According to DFT (r2SCAN), Pd substituting for Co in Be4CoAl (F-43m) (1 in 8) has a lattice parameter a of 5.969 Å, an average nearest-neighbor distance at the 16-coordinate dopant site of 2.544 Å and a ΔV/V (per-atom volumes) of 1.674 %.

According to hybrid DFT (HSE06), the (110) surface of MoPt3Cu2 (P4/mmm) (11.7 Å film) (remark: doubtful: it includes the strain energy of another functional's geometry) has a specific surface energy of 2.22 J/m^2.

According to HISS, the (100) surface of ScNb2Si2 (P4/mbm) (13.7 Å film) has a theoretical bandgap of 0.00 eV.

At the hybrid DFT (HSE06) level, the (010) surface of Ag3BrI2 (Imm2) (6.7 Å film) (remark: doubtful) shows an ionisation energy of 6.44 eV.

According to DFT (r2SCAN), a Si substitutional on Al in AlCuSTe (I212121) (1 of 8 replaced) has a ΔE_sub of 2.63 eV.

At the DFT (r2SCAN) level, a (100)-oriented Pd3Pt2Fe4 surface (C2/m) (8.0 Å thick) shows a specific surface energy of 2.06 J/m^2.

At the hybrid DFT (HSE06) level, Sb substituting for Ti in Ti2GeO6 (P42/mnm) (1 in 8) (remark: doubtful: it includes the strain energy of another functional's geometry) shows a ΔE_sub of 6.20 eV.

At the DFT (LDA) level, a sheet of HfVS2Se2 (Pm) (1 layer) shows a N(E) within ~0.2 eV of EF of 0.544 states/eV per atom, a spin polarization near EF of 82.78 % and a largest on-site spin moment of 1.044 μB.

At the DFT (PBEsol) level, a (111)-oriented MgBa2H6 surface (Fm-3m) (13.8 Å thick) shows an E_vac − E_CBM of 1.17 eV.

At the DFT (LDA) level, a 2D form of BiNiZr (Cmcm) (layer number N = 1) (remark: doubtful: it includes the strain energy of another functional's geometry) shows an E_form of -0.35 eV per atom.

At the hybrid DFT (HSE06) level, a (110)-oriented TaTi2Ge surface (P4/mmm) (4.7 Å thick) shows a theoretical bandgap of 0.00 eV.

According to DFT (r2SCAN), a (100)-oriented CuYS2 surface (Pnma) (6.6 Å thick) has a specific surface energy of 0.61 J/m^2.